Computed values

With HSE06, we obtain for trigonal WSTe (No. 164) (P$\bar{3}$m1 chemical order, 15% hetero-pairs) (remark: doubtful: it includes the strain energy of another functional's geometry) a relative energy vs. the P$\bar{3}$m1 ordering with 10% heteroatomic pairs of 9.540 meV per atom.
Calculations on cubic Cr$_{4}$InCuS$_{8}$ (No. 216) with rSCAN (remark: doubtful: it includes the strain energy of another functional's geometry) yield a ΔE$_{f}$ of -0.96 eV/atom.
Calculations on tetragonal MgLi (No. 123) with revPBE (remark: doubtful) yield a mean carrier speed at the Fermi energy of 9.229 10⁵ m/s.
Calculations on GeSi2O6 (C222) with PBEsol yield a cell length a of 5.140 Å, a b of 9.043 Å, a cell parameter along the c axis of 5.664 Å, a crystal density of 2.836 g/cm^3, a mean nearest-neighbour distance of 1.629 Å and a distance from germanium to the closest atom in its first coordination shell of 1.733 Å.
With LDA, we obtain for tetragonal Hf$_{2}$Li$_{2}$O$_{5}$ (No. 123) (remark: without LO-TO splitting) a highest optical phonon frequency at Γ of 869 cm-1.
With PBEsol, we obtain for Mg3PAs (Pmm2) (+1.5% biaxial strain in the (010) plane) (remark: without LO-TO splitting) a highest optical phonon frequency at Γ of 355 cm-1.
With vdW-DF-C09, we obtain for HfTaNbC3 (P3m1) a density of states N(E) averaged over approximately E$_{F}$ ± 0.4 eV of 0.289 states/eV per atom.
With revPBE, we obtain for orthorhombic Ag$_{3}$Cl$_{2}$Br (No. 71) a Debye temperature from elastic constants of 125.7 K.